We ran rev-vdW-DF2 on SiBr2Cl(ads) → SiBr2(ads) + Cl(ads) on TiSi(210) (Si termination, b < c < a setting) (remark: this method missed its lab check) and found that its forward barrier E_a,fwd, referenced to the adsorbed reactant is 0.18 eV.
We ran r2SCAN+rVV10//rev-vdW-DF2 on CHNC(CH3)NC adsorbed on Ru(10-15) (remark: the same calculation in rev-vdW-DF2 missed its lab check) and found that its energy of formation from CH4(g), NH3(g) and H2(g) is 4.40 eV.
We ran RPBE//r2SCAN+rVV10 on the reaction H(surface) + 1/2 Br2(g) → Br(surface) + 1/2 H2(g) on Si0.5Ge0.5(100)-(2×1), with one H on each dimer atom, after replacing 3.3 H per nm² by Br (1.23 nm² cell) (remark: r2SCAN+rVV10 missed its lab check on metals; one random arrangement of the alloy) and found that its coverage-averaged reaction energy, 0 → this coverage is -1.17 eV.
When Al5W in P6322 (Al-rich by 0.2 at.%) is calculated with r2SCAN + dilute-defect thermodynamics (remark: this method missed its lab check on diffusion in compounds; a lower path may exist; may depend on the cell's size), the effective activation energy of W interstitial diffusion along the c axis at 300 °C (formation + migration) is 8.81 eV.
When t-KNbO3(001) (space group P4mm) between Ru-terminated RuAl(001) electrodes in short circuit (17 cation planes thick, ending in NbO2, CsCl-type RuAl strained to fit the film, abrupt single-domain model, at the interface that the polarization points away from) is calculated with r2SCAN+rVV10 (remark: not checked against measurements; the electrode is strained by up to 5.8%), the d(outermost film cations–first electrode plane) is 2.10 Å, the electrode rumpling (first atomic layer) is 0.00 Å, the areal Bader charge density of the nearer half of the electrode is 0.70 e/nm², the average net Bader charge of the outermost O in the film is -1.17 e and the height of the film's outermost O atom relative to its last cation plane is 0.02 Å.
When acetone adsorbed on bare α-Al2O3(0001) (coverage 0.73 per nm², intact) is calculated with r2SCAN+rVV10, the E_ads (negative for stable adsorption) is -1.75 eV.
When K_Zr in monoclinic O2Zr in P21/c is calculated with DD-RSH-CAM, the shortest K–O separation, defect charge +1 is 2.34 Å, the K off-site displacement, q = +1 is 0.89 Å, the shortest K–O separation, defect charge 0 is 2.31 Å, the K off-site displacement, q = 0 is 0.24 Å, the shortest K–O separation, defect charge -1 is 2.33 Å and the K off-site displacement, q = -1 is 0.20 Å.
When tetrakis(dimethylamido)hafnium adsorbed on a full inhibitor layer of trimethylamine (bound by NMe3 → C3H8N* + ½ H2; 3.4 per nm²) on clean W(110) (in-plane cell area 1.48 nm²) is calculated with r2SCAN+rVV10, the shortest distance from the molecule's Hf to an inhibitor's H is 3.16 Å, the z-position of the precursor Hf relative to the top heavy atom of the undisturbed layer is 3.6 Å and the net molecular charge in the adsorbed state (Bader partitioning) is -0.01 e.